DFT results

Compound  Symmetry  Functional  Electronic density of states near the Fermi level (within about 0.4 eV) [states/eV per atom]  Spin polarization around the Fermi energy [%]  Largest local magnetic moment (spin contribution) [Bohr magnetons]
tetragonal Ca2MnPt4Ga3  #115  HSE06  0.308  0.30  4.350